Simulation summary

With r2SCAN, we obtain for LaInCu2Te4 in P2/m, no. 10 an optical transition energy (median) of 2.983 eV.
Calculations on Mg4ZnHgAs4 in P3m1 (-4.5% uniaxial strain along [0001]) with PBEsol yield an optical transition energy (median) of 2.869 eV, a strain energy per atom of 11.77 meV/atom and a uniaxial stress σ (positive in tension) of -3.922 GPa.
With PBEsol, we obtain for La2ScAlO6 in I4/m (on the lattice of La2LuAlO6) an optical transition energy (median) of 7.819 eV.
With r2SCAN, we obtain for Al5P2As3 in I-4m2, no. 119 an optical transition energy (median) of 5.055 eV.